ErLi$_2$Au$_3$ [No. 123] by DFT (LDA) (remark: not the ground state) → total magnetic moment per atom 0.39 Bohr magnetons per atom
Cu5Al2 [I4/mmm], at 2.5 GPa by AM05 → near-Fermi-level density of states (DOS, window half-width ≈ 0.2 eV) 0.259 states/eV per atom
silicon carbide [No. 156], uniaxial strain ∥ [1$\bar{1}$00]: -2% by DFT-PBEsol → strong-absorption edge at α = 10 × 10⁴ cm⁻¹ 4.469 eV, 589 nm reflectivity 22.91 %, index of refraction at 589 nm 2.837, imaginary refractive index (589 nm) 0.000, index of refraction at 193 nm 4.000, imaginary refractive index (193 nm) 2.009 [lab value: unstrained SiC (hexagonal, P63mc): refractive index = 2.63 (300 K)]
Cu$_2$GaTiS$_4$ [No. 82], in the Cu$_2$GaAlS$_4$ lattice by WC → total magnetic moment per atom 0.12 Bohr magnetons per atom